{"formula": "β-Si3N4(0001) surface with 6.0 OH and 6.0 NH groups per nm²", "case": "C atom (in C12H33N4Zr; bonded to 2 H, N and C; C-N 1.49 Å, C-C 1.51 Å) of reacted Zr(NEtMe)4 (turned into C12H33N4Zr (with H from the slab, on O)), coverage 0.67 per nm²", "xc": "HSE06 ΔSCF on r2SCAN+rVV10 geometries", "remark": "not checked against measurements; the surface is metastable, as it has a lower form; other products may be lower", "ΔE_B(C 1s) relative to gas-phase tetrakis(ethylmethylamino)zirconium (C bonded to 2 H, N and C) [eV]": 0.75}
{"formula": "amorphous InGaZnO4 surface with 6.9 OH groups per nm²", "case": "band of the bend of OH bonded to Ga and In (mixed with the bend of OH bonded to two Zn; the 3rd highest in wavenumber of 3 such; 2 modes per cell) at the reacting site before the step O-H* + O-SiH2(NEt2)* → (O)2SiH2* + HNEt2 (earlier: SiH2(NEt2)2 binds at O-H and loses NEt2 as HNEt2), 1.2 nm² cell", "xc": "r2SCAN+rVV10", "remark": "not checked against measurements; one small patch, and a learned potential made the glass", "absolute IR intensity A per cell (E-field perpendicular to the surface) [km/mol]": 27}